| crystal | symmetry | method | result |
|---|---|---|---|
| Ba₂Ga₃Al | No. 69 | r2SCAN | bare Drude plasma energy 2.72 eV; minimum unscreened plasma energy over polarizations 1.53 eV; lowest plasmon energy ħω_pl 1.94 eV; width of the transparency window above the plasmon 0.00 eV; solar energy absorption of an opaque layer 53 %; visible light transmittance of a 10 nm film 48 % |
| Pd₂Au₃Al₂ | No. 12 | r2SCAN | bare Drude plasma energy 6.94 eV; minimum unscreened plasma energy over polarizations 6.29 eV; −ε1/ε2 at 633 nm 1.1; solar energy absorption of an opaque layer 30 %; visible light transmittance of a 10 nm film 41 %; spectral width of the hyperbolic regime 0.00 eV |
| Sr₂GaSn | No. 38 | r2SCAN | bare Drude plasma energy 2.17 eV; minimum unscreened plasma energy over polarizations 0.96 eV; lowest plasmon energy ħω_pl 11.12 eV; interband transition threshold 0.38 eV; solar energy absorption of an opaque layer 56 %; visible light transmittance of a 10 nm film 28 % |
| YScMgGa | No. 216 | r2SCAN | bare Drude plasma energy 2.94 eV; lowest plasmon energy ħω_pl 13.08 eV; interband transition threshold 0.60 eV; −ε1/ε2 at 633 nm 0.01; solar energy absorption of an opaque layer 45 %; visible light transmittance of a 10 nm film 22 % |